Simulation summary

compound, symmetry, functional, remark, total magnetic moment per atom [μB/atom]
Zr4Co, I4/mmm, DFT (r2SCAN), -, 0.00
WMn16Rh15Si16, Cm, DFT (r2SCAN), -, 1.24
Ca3PbS4, Pm-3m, r²SCAN+rVV10, -, 0.00
LaGdO2, I41/amd, DFT (r2SCAN), -, 0.00
Zn2Si2AsP3, C2, r²SCAN+rVV10, -, 0.00
thortveitite-type Sc2Ge2O7, C2/m, DFT (r2SCAN), -, 0.00
TiMo7, P4/mmm, DFT (r2SCAN), -, 0.00
Sr19Ga9N9, C2/m, r²SCAN+rVV10, the magnetic order is undecided, 0.01
YBi3Nb12O36, Cm, r²SCANh, -, 0.00
Cu16Ga15RuSe24S8, P1, DFT (r2SCAN), -, 0.00
Ag8Cd3HfGe4Te12Se4, Cm, r²SCAN+rVV10, -, 0.00
WGa15Ge4Sb8Te4, Cm, r²SCAN+rVV10, -, 0.00
Ir3Ge, I4/mcm, DFT (r2SCAN), -, 0.00
Ba6Sc2Al4O15, Cc, DFT (r2SCAN), -, 0.00
La5Sn4, Pnma, DFT (r2SCAN), the magnetic order is undecided, 0.09
Bi16MgNi7O48, C2/m, r²SCAN+U, the magnetic order is undecided, 0.03
ThSnN, P4/nmm, hybrid DFT (HSE06), -, 0.00
Gd8Al7SiO24, P-1, DFT (r2SCAN), the magnetic order is undecided, 0.00
ScAlB3, R-3m, DFT (r2SCAN), -, 0.00
YNi3Sn2, P-62m, DFT (r2SCAN), -, 0.00
ordered Mg0.8Zn0.2O, R-3m, hybrid DFT (HSE06), -, 0.00
YPt4In4, P42/nmc, DFT (r2SCAN), -, 0.00
ScPtAl, Pnma, r²SCANh, -, 0.00
CoIn3Al8Sb12, P1, r²SCAN+rVV10, -, 0.08